formula, symmetry, theory, remark, Debye temperature derived from elastic moduli [K]
CaZn3W4O16, "P2, no. 3", DFT (PBEsol), -, 356.6
Al2B3N4As, "Imm2, no. 44", DFT (PBEsol), -, 996.6
K2GaH5, P4/mmm, N12, -, 368.8
ZrGa2Al, I-4m2, DFT (PBEsol), -, 464.2
Sc2GaN3, "Immm, no. 71", DFT (r2SCAN), -, 755.1
Mg4BeSe2Te3, "Imm2, no. 44", HSEsol, -, 234.3
MgLaAg2, R-3m, hybrid DFT (HSE06), -, 205.7
MnCoNiTl, "F-43m, no. 216", DFT (PBEsol), -, 306.1
Ge7Sn3, "Imm2, no. 44", PET-MAD-S 1.6 (machine-learned potential), -, 253.8
Ti2VRh, P4/mmm, DFT (PBEsol), -, 434.0
Zr3Au6Fe2Co, C2/m, DFT (PBEsol), -, 281.4
Mg3BN3, "P6_3/m, no. 176", DFT (PBEsol), -, 850.9
Rb2ZnSnTe4, "I-42m, no. 121", DFT (PBEsol), -, 141.4
Sc2InAlN4, "P3m1, no. 156", LDA+SOC, -, 485.8
Sn2PbSi, "I-42d, no. 122", DFT (LDA), -, 230.7
BaRu2S4O2, "C2, no. 5", DFT (PBEsol), -, 229.4
AuIrSe2, R-3m, DFT (PBEsol), -, 200.7
Ni2MnCu, C2/c, PET-OMat-S (machine-learned potential), not the ground state, 401.6
Al6NP4As, P3m1, DFT (PBEsol), -, 461.7
HgGeCl6, R-3, optB88-vdW, -, 174.5
B3N2P, I-4m2, DFT (PBEsol), -, 1449
BiMoN3, "Pmc2_1, no. 26", DFT (PBEsol), -, 332.2
Ag2SnS2Te, "Cmc2_1, no. 36", SevenNet-0+D3(BJ) (machine-learned potential), -, 100.6
Cs2TiSe3, Cmcm, DFT (PBEsol), -, 155.0
Fr2PbCl4, "I4/mmm, no. 139", HISS, -, 120.3
Cd3MoN4, "Pmn2_1, no. 31", DFT (PBEsol), -, 316.6
SnZrICl5, P1, DFT (r2SCAN), -, 126.7
BaAg2HfS4, "I222, no. 23", PET-OMat-S+D3(BJ) (machine-learned potential), -, 163.3
Ba2SH2, "I4/mmm, no. 139", DFT (PBEsol), -, 234.6
VW3CN3, "Pmm2, no. 25", DFT (PBEsol), -, 648.6
InGa2Sb3, "Cmc2_1, no. 36", PET-MAD-S 1.6 (machine-learned potential), -, 228.4
PbBiO2F, P21/m, DFT (PBEsol), -, 180.8